Within revTPSS, ordered In<sub>0.25</sub>Ga<sub>0.25</sub>Al<sub>0.5</sub>Sb in P1, no. 1 (Cm chemical order, 54% hetero-pairs) (remark: doubtful: it includes the strain energy of another functional's geometry) is found to have an energy relative to the Cm ordering with 46% unlike pairs of 1.799 meV atom⁻¹.